crystal & space group & system & functional & remark & result \\
\hline
CuBS2 & I-42d & interstitial B & r2SCAN with HSE06 band edges & further charges may be stable & zero phonon line (hole capture at charge -1) 1.48 eV; relaxation energy (hole capture at charge -1) 0.10 eV; emission peak if radiative (hole capture at charge -1) 1.38 eV; emission width at 300 K (hole capture at charge -1) 0.17 eV \\
Ir$_3$Nb$_2$Mg & P4/mmm, No. 123 & - & r²SCAN & - & quadrupole coupling size (Nb) 1.83 MHz; highest NQR line (Nb) 0.305 MHz \\